Computed values

| compound | space group | system | functional | remark | result |
|---|---|---|---|---|---|
| fluorinated cubic bixbyite In$_2$O$_3$(111) (bridging F: 3.4 nm⁻²) | - | etch step *InF2 + *O + HF(g) + H2O(g) → *InF2-F + *O-H + H2O(g) (HF splitting its H-F bond over InF2 and O, with H2O as the proton's relay), A$_{cell}$ = 1.78 nm² | r2SCAN+rVV10 | - | energy of the highest occupied state of the initial slab, referenced to vacuum -7.26 eV; slab LUMO energy vs. vacuum before the reaction step -5.52 eV; vacuum-aligned highest occupied level of the product slab, free of gaseous products -7.45 eV; slab LUMO energy vs. vacuum after reaction, with any gas-phase product removed -5.70 eV |
| initially bare ZrN(100), after adsorbing 1.2 O per nm² | - | removal of one surface atom as ZrO(g), 0.84 nm² cell | r2SCAN+rVV10 | not checked against measurements; a rebuilt layer, which a real surface needn't reach; an upper bound | energy required for removal at the least strongly held site found, any ligands being taken from the surface 7.31 eV |
| amorphous Ga-Zn-O with Ga:Zn = 1:1 | - | Ga atom (neighbours O at 1.86, 1.89, 2.02 and 2.21 Å; H at 1.59 Å; nearest metal Ga at 2.84 Å; 1.59 Å from the defect) at an O vacancy holding two H (charge 0; as two H on metals; the missing O was bonded to 2 Ga and 1 Zn; nearest metals Ga at 1.8 Å, Ga at 2.1 Å, Zn at 2.1 Å, Ga at 3.5 Å and Zn at 3.7 Å) | LAK ΔSCF on r2SCAN geometries | not checked against measurements; a learned potential made the glass | Ga 2p BE shift vs. mean Ga BE of the defect-free film 0.33 eV |
| [TeO$_3$]²⁻(aq) | - | trigonal pyramidal, S = 0 | B3LYP-D4/C-PCM with no outer waters | - | highest harmonic vibrational frequency 694 1/cm |
| bare amorphous Al2O3 | - | surface Al atom (bonded to 5 O; 3.0 Å below the adsorbate-free surface's top heavy atom) beside reacted InMe3 (split into C2H6In (on O) and CH3 (on Al)), coverage 0.90 per nm² | HSE06 ΔSCF on r2SCAN+rVV10 geometries | its lab check passed, but had no case like this; one small patch, and a learned potential made the glass; other products may be lower | Al 2p3/2 chemical shift referenced to the substrate's own Al 2p3/2 line 0.04 eV |
| amorphous Ga-Zn-O with Ga:Zn = 5:1 | - | O atom (bonded to 3 Ga; 2.78 Å from the defect) at an O vacancy holding one H (charge +1; as H on metal; the missing O was bonded to 3 Ga; nearest metals Ga at 1.7 Å, Ga at 1.8 Å, Ga at 2.6 Å, Ga at 3.3 Å and Ga at 3.4 Å) | r2SCAN | not checked against measurements; a learned potential made the glass; includes a lasting rearrangement of the glass; without the cell's charged background, about 0.2 eV higher per unit of positive charge; with the core hole its sign may differ | initial-state O 1s binding energy relative to the average for oxygen in the defect-free film 0.78 eV; O 1s binding energy shift without final-state effects, relative to the same atom in the absence of the defect 0.25 eV |
| amorphous In-Ga-O with In:Ga = 1:5 | - | O atom (bonded to 3 Ga; 2.79 Å from the defect) at an O vacancy holding two H (charge +2; as one H on metal and a hydroxyl; the missing O was bonded to 3 Ga; nearest metals Ga at 1.9 Å, Ga at 2.2 Å, Ga at 2.3 Å, In at 3.5 Å and Ga at 3.7 Å) | HSE06 on r2SCAN geometries | such values missed their lab check; a learned potential made the glass | electric quadrupole coupling constant C_Q of the O-17 nucleus 4.93 MHz |
| solution-phase equilibrium [Fe(C$_3$H$_3$O$_4$)(H$_2$O)$_5$]⁺ ⇄ [Fe(C$_3$H$_2$O$_4$)(H$_2$O)$_4$] + H⁺ + H$_2$O (solvent: water) | - | ligand, in any protonation state: malonate | LC-ωPBE-D3(BJ)/SMD//B3LYP-D4 with no outer waters and a literature proton hydration energy | the same calculation in ωB97M-V/SMD missed its lab check; the method's mean absolute error on like measurements is 4.1 log units | pKa (25 °C) 1.8 |
| zinc blende InP | F$\bar{4}$3m | Hf$_{i}$ defect, at the energy minimum of the migration path | r2SCAN | this method missed its lab check | trace of the relaxation volume tensor for q = +4, E$_F$ at the VBM 37.9 Å³; defect relaxation volume in charge state +4 at E$_F$ = E$_{CBM}$ 92.7 Å³ |
| N vacancy with added H and F near the interface of Si3N4 on Si(001) | - | 0.1 Å from interface 1 on the Si side | HSE06 | one site in one model | net spin magnetic moment in charge state -1 0.00 Bohr magnetons |
| one adsorbed Zr atom on the bare (10$\bar{1}$0) surface of GaN | - | - | r2SCAN+rVV10 | this method missed its lab check on metal adatoms; the adatom is metastable, as it's lower once it enters or rearranges the surface | adatom adsorption energy E$_{ads}$ (gas-phase atom as zero, negative if bound) -5.425 eV |
| InAlP$_2$ (space group P-4m2) in which Mg replaces 3.12% of the Al atoms (3.4×10²⁰ cm⁻³) | - | long-range-ordered alloy, regularly spaced neutral dopants, constrained to the pristine r2SCAN cell, no SO coupling | TASK on r2SCAN geometries | not checked against measurements | p/N$_A$ 1 |
| 4H-SiC | P63mc | Mg on Si's site next to interstitial H, in its lowest form at each charge | HSE06 | not checked against measurements | lowest eigenvalue of the elastic dipole tensor in charge state 0 (positive for lattice expansion) 9.8 eV; intermediate eigenvalue of the elastic dipole tensor in charge state 0 (positive for lattice expansion) 14.1 eV; highest principal component of the elastic dipole tensor, P$_{max}$ (charge state 0, positive for expansion of the host) 18.8 eV |
| In-Ga-Zn oxide (amorphous, 1:2:1 metal atomic ratio) | - | Zn atom (bonded to 4 O; 3.46 Å from the defect) at an O vacancy holding one H (charge +1; as H on metal; the missing O was bonded to 1 In, 1 Ga and 1 Zn; nearest metals Ga at 1.8 Å, Zn at 2.3 Å, In at 2.6 Å, Ga at 3.2 Å and Zn at 3.3 Å) | r2SCAN | such values missed their lab check; a learned potential made the glass; the sign means little, as η is near 1 | ⁶⁷Zn NMR quadrupolar coupling parameter C_Q -19.4 MHz; asymmetry parameter of the nuclear quadrupole interaction 0.91 |
| gaseous Sn(OMe) | - | name: methoxotin | binary-encounter-Bethe (BEB) theory on G0W0 levels//ωB97X-D3(BJ) | not checked against measurements | Maxwell-averaged electron ionisation rate coefficient ⟨σv⟩ at T$_e$ = 2 eV 1.1e-15 m³/s; Maxwell-averaged electron ionisation rate coefficient ⟨σv⟩ at T$_e$ = 3 eV 5.2e-15 m³/s; Maxwell-averaged electron ionisation rate coefficient ⟨σv⟩ at T$_e$ = 5 eV 2.2e-14 m³/s; Maxwell-averaged electron ionisation rate coefficient ⟨σv⟩ at T$_e$ = 10 eV 8.6e-14 m³/s |
| In-Ga-Zn oxide (amorphous, 2:1:2 metal atomic ratio) | - | Ga atom (neighbours O at 1.81, 1.83 and 1.91 Å; H at 1.52 Å; nearest metal In at 3.01 Å; 1.52 Å from the defect) at an O vacancy with one H 3.5 Å away (charge -1; as H on metal; the missing O was bonded to 1 In, 1 Ga and 1 Zn; the metals nearest to the vacant site are Zn at 1.7 Å, In at 1.9 Å, In at 2.4 Å, Zn at 3.3 Å and In at 3.4 Å) | HSE06 ΔSCF on r2SCAN geometries | not checked against measurements; a learned potential made the glass; it may ionize in a larger cell; metals trap two of the electrons, and in HSE06 such forms are almost never as stable as charge +1; without the cell's charged background, about 0.2 eV higher per unit of positive charge | Ga 2p BE shift vs. mean Ga BE of the defect-free film 0.09 eV |
| amorphous In-Zn-O with In:Zn = 1:5 | - | O atom (bonded to 4 Zn; 3.70 Å from the defect) at an O vacancy with one H 2.3 Å away (charge -1; as H on metal; the missing O was bonded to 1 In and 4 Zn; the metals nearest to the vacant site are Zn at 1.5 Å, Zn at 1.7 Å, Zn at 2.0 Å, Zn at 2.4 Å and In at 2.4 Å) | LAK on r2SCAN geometries | such values missed their lab check; a learned potential made the glass; it may ionize in a larger cell; metals trap two of the electrons, and in HSE06 such forms are almost never as stable as charge +1; the sign means little, as η is near 1 | electric quadrupole coupling constant C_Q of the O-17 nucleus 1.75 MHz |
| InGaZnO$_4$ in the amorphous state | - | In atom (bonded to 5 O; 3.77 Å from the defect) at interstitial H (charge +1; as a hydroxyl; nearest metals Ga at 2.3 Å, In at 2.5 Å, Zn at 2.5 Å, In at 2.8 Å and In at 3.4 Å) | r2SCAN | not checked against measurements; a learned potential made the glass; includes a lasting rearrangement of the glass; without the cell's charged background, about 0.2 eV higher per unit of positive charge; with the core hole its sign may differ | initial-state In 1s binding energy relative to the average for indium in the defect-free film 0.35 eV; In 1s binding energy shift without final-state effects, relative to the same atom in the absence of the defect 0.02 eV |
| rock salt MgO | - | N$_{O}$–Ti$_{Mg}$ complex, charge -1, spin 1, about C2 symmetry, nucleus: O with 6 Mg at 2.09 to 2.12 Å, 4.71 Å from the atom with the most spin, mean of 4 alike | r2SCAN on HSE06 geometries | - | ¹⁷O quadrupole coupling constant 0.12 MHz; spin density integrated over the atom's Voronoi cell 0.001 electrons |
| HfC | Fm$\bar{3}$m | migration of the Hf vacancy, self-diffusion | r2SCAN | not checked against measurements; a lower path may be missing; activation energies built on it missed their lab check | activation energy for migration in three dimensions 4.93 eV |
| gaseous RhClI2 | - | - | r2SCAN-D4//ωB97X-D3(BJ) | a ground state's spin is unsure | spin-state energy of the triplet with respect to the singlet -13.6 kJ/mol |
| gaseous MoF2 | - | name: molybdenum difluoride | binary-encounter-Bethe (BEB) theory on G0W0 levels//ωB97X-D3(BJ) | not checked against measurements | total electron ionization cross section at 10 eV 0.128 Å²; total electron ionization cross section at 12 eV 0.548 Å²; total electron ionization cross section at 15 eV 1.20 Å²; total electron ionization cross section at 20 eV 2.79 Å²; total electron ionization cross section at 30 eV 4.96 Å²; total electron ionization cross section at 50 eV 6.89 Å² |
| amorphous Ga-Zn oxide (Ga:Zn = 1:5) | - | O atom (bonded to 4 Zn; 3.61 Å from the defect) at interstitial H (charge -1; as a hydroxyl; nearest metals Zn at 2.4 Å, Zn at 2.6 Å, Zn at 2.7 Å, Zn at 2.7 Å and Zn at 2.7 Å) | HSE06 on r2SCAN geometries | such values missed their lab check; a learned potential made the glass; metals trap two of the electrons, and in HSE06 such forms are almost never as stable as charge +1; includes a lasting rearrangement of the glass | electric quadrupole coupling constant C_Q of the O-17 nucleus 2.00 MHz |
| Si(110), with one H on each top Si atom | - | etch step (*Si)(*SiH)2Si• + C2F6(g) → (*Si)(*SiH)2SiF + CF3(CF2)(g) (the dangling bond taking F from C2F6), 1.25 nm² cell | HSE06-D3(BJ)//r2SCAN+rVV10 | its k-points omit Γ, so the gap may be too wide | calculated band gap of the thin slab before the reaction step, including surface states 1.57 eV; energy of the highest occupied state of the initial slab, referenced to vacuum -5.28 eV; slab LUMO energy vs. vacuum before the reaction step -3.71 eV; calculated E$_g$ of the thin slab at the TS, surface states included 1.29 eV; calculated thin-slab E$_{gap}$ incl. surface states after reaction and desorption of any volatile product 2.51 eV; vacuum-aligned highest occupied level of the product slab, free of gaseous products -5.69 eV |